DFT results

* tetragonal Ni4CoMnMg2N2 [I4/mmm]: PBEsol+SOC (remark: not the ground state; doubtful: it includes the strain energy of another functional's geometry) excess enthalpy over a mechanical mixture of P4/mmm MgCoNi2N and P4/mmm MgMnNi2N -3.416 meV per atom